DFT results

Q: What does PBEsol on r²SCAN+rVV10 geometries give for a slab model of the orthorhombic Pca21 ZrO2 (111) surface (free-standing, 4 cation layers) (P along [001], double-sided H2O adsorption (4 per face) with 1 H⁺ removed at P+ and re-adsorbed at P−, all per 46 Å² cell) (remark: not checked against measurements; some molecules are loosely bound and turn easily; sensitive to the arrangement of H)?
A: The vacuum level at the polarization's positive face minus that at its negative face is 0.78 eV.

Q: What does r²SCAN on r²SCAN+rVV10 geometries give for a slab model of the orthorhombic Pca21 HfO2 (001) surface (free-standing, 6 cation layers) (polar axis: c, cell area: 26 Å², H2O uptake: 3 per face per cell, face labels: as-cut polarization) (remark: not checked against measurements; the film left that phase as it relaxed, and what it became depends on the search; some molecules are loosely bound and turn easily; sensitive to the arrangement of H)?
A: The vacuum level at the polarization's positive face minus that at its negative face is -1.28 eV.

Q: What does r²SCAN+rVV10 give for a free-standing (101) film of 8 cation layers cut from polar orthorhombic (Pca21) Hf0.5Zr0.5O2 (polar axis c, Hf and Zr in alternate planes, with 1 × (O replaced by 2 F) on each face per 37 Å² cell) (remark: not checked against measurements; it may have no barrier to the lower form; only metastable)?
A: The vacuum level at the polarization's positive face minus that at its negative face is -1.85 eV and the change in ionisation energy from the bare film (from the bulk band edge, mean of both faces) is 1.77 eV.